aqueous oxidation of the Ge-Ge bond of Ge(OGeH3)(GeH3)2-GeH3 (a cluster model of germanium under its native oxide) by HO2⁻, 3 further explicit waters, etchant at 1 mol/L, multistep oxidation
functional: ωB97M-V/SMD//B3LYP-D4
remark: this method missed its lab check; the change with temperature is unreliable; ωB97M-V's barriers for Ge and SiGe are far above those from measured etch rates
activation free energy at 80 °C (largest rise from the reactants or any earlier minimum): 90.4 kJ/mol
log10(k_Eyring/s⁻¹) per bond at 80 °C with 1 mol/L etchant: -0.5